crystal & space group & functional & result \\
\hline
orthorhombic RbAuO2 & No. 63 & r2SCAN & electron mass (along c) 0.64 m_e; electron mass (along b) 2.8 m_e; electron mass (along a) 4.2 m_e \\
CaTi11O20 & P-1 & r2SCAN+U & electron mass (at 10° from b) 4.9 m_e; electron mass (at 11° from the normal to the ab plane) 14 m_e \\
CsSi & I41/acd & r2SCAN & electron mass (in the ab plane) 0.79 m_e; electron mass (along c) 0.62 m_e \\
orthorhombic CeMgN2 & No. 62 & r2SCAN & electron mass (along b) 4.7 m_e; electron mass (along c) 35 m_e \\
Cs2LiGeBr5 & Cmc21 & r2SCAN+rVV10 & electron mass (along a) 0.29 m_e; electron mass (along c) 2.7 m_e \\
monoclinic C6H6ClN3 & No. 14 & r2SCAN+rVV10 & electron mass (at 3° from a) 1.6 m_e; electron mass (along b) 12 m_e; electron mass (at 3° from the normal to the ab plane) 17 m_e \\
monoclinic FeInVF6 & No. 5 & r2SCAN+U & electron mass (at 17° from [101]) 34 m_e \\
hexagonal Ba7Cl2F12 & No. 174 & r2SCAN & electron mass (in the ab plane) 0.82 m_e; electron mass (along c) 0.49 m_e \\
BaCa2ZnF8 & P-1 & r2SCAN & electron mass (at 23° from [1−1−1]) 0.55 m_e; electron mass (at 14° from [1−11]) 0.62 m_e; electron mass (at 21° from a) 0.67 m_e \\
monoclinic Na2Cd(SO4)2 & No. 15 & r2SCAN & electron mass (at 6° from the normal to the bc plane) 0.47 m_e; electron mass (across that direction) 0.65 m_e \\
monoclinic SnGe4O9 & No. 5 & r2SCAN & electron mass (along c) 0.75 m_e; electron mass (normal to the bc plane) 2.4 m_e; electron mass (along b) 3.2 m_e \\
monoclinic Na3Sc2PuTe6 & No. 12 & r2SCAN+rVV10 & electron mass (at 5° from a) 6.8 m_e; electron mass (along b) 11 m_e; electron mass (at 5° from the normal to the ab plane) 48 m_e \\
monoclinic Bi3(O2)(PO4)3 & No. 5 & r2SCAN & electron mass (along c) 34 m_e \\
monoclinic CsCuPo & No. 12 & r2SCAN+rVV10 & electron mass (along b) 0.13 m_e; electron mass (at 23° from [101]) 0.15 m_e; electron mass (at 17° from [10−1]) 0.31 m_e \\
monoclinic Cs2CaPaS4 & No. 10 & r2SCAN+rVV10 & electron mass (at 3° from [101]) 0.55 m_e; electron mass (along b) 0.59 m_e; electron mass (at 6° from [10−1]) 1.8 m_e \\
orthorhombic Tl2P2S6 & No. 71 & r2SCAN & electron mass (along c) 0.76 m_e; electron mass (along a) 0.79 m_e; electron mass (along b) 4.5 m_e \\
monoclinic CrBrF6 & No. 4 & r2SCAN+rVV10 & electron mass (along b) 7.1 m_e; electron mass (at 2° from the normal to the ab plane) 12 m_e; electron mass (at 2° from a) 41 m_e \\
orthorhombic Er(SeO3)Cl & No. 62 & r2SCAN & electron mass (along b) 1.7 m_e; electron mass (along a) 9.4 m_e; electron mass (along c) 10 m_e \\
orthorhombic SiH4Te & No. 38 & r2SCAN+rVV10 & electron mass (along a) 0.39 m_e; electron mass (along c) 0.63 m_e; electron mass (along b) 0.92 m_e \\
monoclinic C20H15AuN2Sn & No. 15 & r2SCAN+rVV10 & electron mass (at 7° from c) 2.4 m_e; electron mass (at 7° from the normal to the bc plane) 9.6 m_e; electron mass (along b) 46 m_e \\
orthorhombic CH4O2N2 & No. 19 & r2SCAN+rVV10 & electron mass (along a) 1.6 m_e; electron mass (along b) 3.5 m_e; electron mass (along c) 3.8 m_e \\
monoclinic Tl3Bi2NpTe6 & No. 12 & r2SCAN+rVV10 & electron mass (at 12° from [10−1]) 0.11 m_e; electron mass (along b) 0.46 m_e; electron mass (at 16° from [101]) 0.64 m_e \\
trigonal Li3LuAs2 & No. 164 & r2SCAN & electron mass (in the ab plane) 0.31 m_e; electron mass (along c) 0.52 m_e \\
trigonal Cu2FeCrO4 & No. 164 & r2SCAN+U & electron mass (in the ab plane) 2.0 m_e \\